First-principles data

- (111)-oriented rock-salt MgO/ZnO superlattice, 2 and 2 cation planes in turn, stress-free, space group R-3m, pseudocubic axes a ≤ b ≤ c: PBEsol on r2SCAN+rVV10 geometries (remark: not checked against measurements) a-axis Born effective charge averaged over the Mg atoms 2.12 e, ⟨Z*bb⟩ of Mg 2.12 e, ⟨Z*cc⟩ of Mg 2.12 e, a-axis Born effective charge averaged over the Zn atoms 2.20 e, ⟨Z*bb⟩ of Zn 2.20 e, ⟨Z*cc⟩ of Zn 2.20 e